DFT results

Calculations on tetragonal BiGa2Y5 in I4/mcm with r²SCAN yield a ⟨q_Bader⟩(Y) of 1.35 e, a ⟨q_Bader⟩(Ga) of -2.23 e and a ⟨q_Bader⟩(Bi) of -2.05 e.
Calculations on triclinic C22H24La2O16 in P-1 with r2SCAN+rVV10 yield a ⟨q_Bader⟩(La) of 2.32 e, a ⟨q_Bader⟩(H) of 0.25 e, a ⟨q_Bader⟩(C) of 0.45 e and a ⟨q_Bader⟩(O) of -1.29 e.
Calculations on monoclinic Cu2In4Y3 in C2/m with r²SCAN yield a ⟨q_Bader⟩(Y) of 1.60 e, a ⟨q_Bader⟩(Cu) of -0.77 e and a ⟨q_Bader⟩(In) of -0.81 e.
With r2SCAN+rVV10, we obtain for monoclinic PbRbS4Ta in P21/m a ⟨q_Bader⟩(Rb) of 0.84 e, a ⟨q_Bader⟩(Pb) of 1.15 e, a ⟨q_Bader⟩(Ta) of 2.04 e and a ⟨q_Bader⟩(S) of -1.01 e.
Calculations on tetragonal AuCu2Zr3 in P4mm with r²SCAN yield a ⟨q_Bader⟩(Zr) of 1.07 e, a ⟨q_Bader⟩(Cu) of -0.88 e and a ⟨q_Bader⟩(Au) of -1.18 e.
Calculations on Ca8Rh2Sn in C2/m with r²SCAN yield a ⟨q_Bader⟩(Ca) of 1.16 e, a ⟨q_Bader⟩(Rh) of -3.29 e and a ⟨q_Bader⟩(Sn) of -2.71 e.
Calculations on hexagonal Al5Ca4InSr in P-6m2 with r²SCAN yield a ⟨q_Bader⟩(Sr) of 1.18 e, a ⟨q_Bader⟩(Ca) of 1.28 e, a ⟨q_Bader⟩(In) of -2.16 e and a ⟨q_Bader⟩(Al) of -0.83 e.
Calculations on rhombohedral O24P6Sb3W in R3 with r2SCAN+U yield a ⟨q_Bader⟩(W) of 3.34 e, a ⟨q_Bader⟩(Sb) of 2.74 e, a ⟨q_Bader⟩(P) of 3.89 e and a ⟨q_Bader⟩(O) of -1.45 e.
Calculations on Ba5P3 in C2/m with r2SCAN+rVV10 yield a ⟨q_Bader⟩(Ba) of 1.14 e and a ⟨q_Bader⟩(P) of -1.90 e.
Calculations on orthorhombic In4LaPd2 in Pnma with r²SCAN yield a ⟨q_Bader⟩(La) of 1.41 e, a ⟨q_Bader⟩(Pd) of -0.99 e and a ⟨q_Bader⟩(In) of 0.14 e.
Calculations on rhombohedral Au6In2Si in R-3m with r²SCAN yield a ⟨q_Bader⟩(Au) of -0.43 e, a ⟨q_Bader⟩(In) of 0.79 e and a ⟨q_Bader⟩(Si) of 1.01 e.
With r²SCAN, we obtain for Zr5Ga3 in P63/mcm a ⟨q_Bader⟩(Zr) of 1.09 e and a ⟨q_Bader⟩(Ga) of -1.82 e.
Calculations on orthorhombic Cl5K2SnTl in Cmc21 with r2SCAN+rVV10 yield a ⟨q_Bader⟩(K) of 0.88 e, a ⟨q_Bader⟩(Tl) of 0.70 e, a ⟨q_Bader⟩(Sn) of 1.31 e and a ⟨q_Bader⟩(Cl) of -0.75 e.
Calculations on Rb2AsO3F in Pnma with r²SCAN yield a ⟨q_Bader⟩(Rb) of 0.89 e, a ⟨q_Bader⟩(As) of 2.75 e, a ⟨q_Bader⟩(O) of -1.26 e and a ⟨q_Bader⟩(F) of -0.76 e.
With r²SCAN, we obtain for monoclinic AsFeSe in P21 a ⟨q_Bader⟩(Fe) of 0.44 e, a ⟨q_Bader⟩(As) of -0.04 e and a ⟨q_Bader⟩(Se) of -0.40 e.
Calculations on monoclinic C13H22O3 in P21 with r2SCAN+rVV10 yield a ⟨q_Bader⟩(C) of 0.21 e, a ⟨q_Bader⟩(H) of 0.04 e and a ⟨q_Bader⟩(O) of -1.19 e.
With r²SCAN, we obtain for tetragonal Mg3Pt4Zr in P4/mmm a ⟨q_Bader⟩(Mg) of 1.62 e, a ⟨q_Bader⟩(Zr) of 1.62 e and a ⟨q_Bader⟩(Pt) of -1.62 e.
With r²SCAN, we obtain for rhombohedral Cu15La2Zn2 in R-3m a ⟨q_Bader⟩(La) of 1.50 e, a ⟨q_Bader⟩(Cu) of -0.22 e and a ⟨q_Bader⟩(Zn) of 0.14 e.
Calculations on TcP2O7 in P21 with r²SCAN yield a ⟨q_Bader⟩(Tc) of 2.33 e, a ⟨q_Bader⟩(P) of 3.90 e and a ⟨q_Bader⟩(O) of -1.45 e.
With r²SCAN, we obtain for LaYPd2In4 in Amm2 a ⟨q_Bader⟩(La) of 1.43 e, a ⟨q_Bader⟩(Y) of 1.65 e, a ⟨q_Bader⟩(Pd) of -1.17 e and a ⟨q_Bader⟩(In) of -0.18 e.
Calculations on monoclinic CoFe4Ni in C2/m with r²SCAN yield a ⟨q_Bader⟩(Fe) of 0.16 e, a ⟨q_Bader⟩(Co) of -0.23 e and a ⟨q_Bader⟩(Ni) of -0.41 e.
With r²SCAN, we obtain for monoclinic Ag6In2Mg3 in C2/m a ⟨q_Bader⟩(Mg) of 1.54 e, a ⟨q_Bader⟩(Ag) of -0.74 e and a ⟨q_Bader⟩(In) of -0.11 e.
With r²SCAN, we obtain for tetragonal CuTaTi2 in P4/mmm a ⟨q_Bader⟩(Ti) of 1.07 e, a ⟨q_Bader⟩(Ta) of -0.94 e and a ⟨q_Bader⟩(Cu) of -1.19 e.
With r2SCAN+rVV10, we obtain for triclinic C14H26N4O10 in P-1 a ⟨q_Bader⟩(C) of 0.57 e, a ⟨q_Bader⟩(H) of 0.36 e, a ⟨q_Bader⟩(O) of -1.28 e and a ⟨q_Bader⟩(N) of -1.17 e.
Calculations on SrMg2Al2N4 in Cm with r²SCAN yield a ⟨q_Bader⟩(Sr) of 1.48 e, a ⟨q_Bader⟩(Mg) of 1.68 e, a ⟨q_Bader⟩(Al) of 2.46 e and a ⟨q_Bader⟩(N) of -2.44 e.
With r²SCAN, we obtain for MoCrB2 in I-4m2 a ⟨q_Bader⟩(Mo) of 0.72 e, a ⟨q_Bader⟩(Cr) of 0.89 e and a ⟨q_Bader⟩(B) of -0.80 e.
With r²SCAN, we obtain for tetragonal Ag4Al2Ca in I4/mmm a ⟨q_Bader⟩(Ca) of 1.40 e, a ⟨q_Bader⟩(Ag) of -0.73 e and a ⟨q_Bader⟩(Al) of 0.77 e.
Calculations on Ba3Al2Si3 in Cmcm with r²SCAN yield a ⟨q_Bader⟩(Ba) of 1.15 e, a ⟨q_Bader⟩(Al) of 1.33 e and a ⟨q_Bader⟩(Si) of -2.04 e.
Calculations on monoclinic C14H16CuN2O6 in P21/c with r2SCAN+rVV10 yield a ⟨q_Bader⟩(N) of -1.32 e, a ⟨q_Bader⟩(H) of 0.22 e, a ⟨q_Bader⟩(Cu) of 1.22 e, a ⟨q_Bader⟩(C) of 0.39 e and a ⟨q_Bader⟩(O) of -1.26 e.
With r2SCAN+U, we obtain for cubic F6InNiTl2 in Fm-3m a ⟨q_Bader⟩(Tl) of 0.85 e, a ⟨q_Bader⟩(Ni) of 1.44 e, a ⟨q_Bader⟩(In) of 1.70 e and a ⟨q_Bader⟩(F) of -0.81 e.
With r²SCAN, we obtain for tetragonal CuMoNi14 in P4/mmm a ⟨q_Bader⟩(Mo) of 0.72 e, a ⟨q_Bader⟩(Ni) of -0.06 e and a ⟨q_Bader⟩(Cu) of 0.10 e.
Calculations on monoclinic AuSi2Sr2 in C2/m with r²SCAN yield a ⟨q_Bader⟩(Sr) of 1.38 e, a ⟨q_Bader⟩(Au) of -1.23 e and a ⟨q_Bader⟩(Si) of -0.76 e.